Computed values

- diffusion of oxygen along the Σ3 (111)[1-10] symmetrical tilt grain boundary in face-centered cubic rhodium: r²SCAN (remark: this method missed its lab check) segregation energy from its most stable site in bulk Rh (negative if bound) -0.04 eV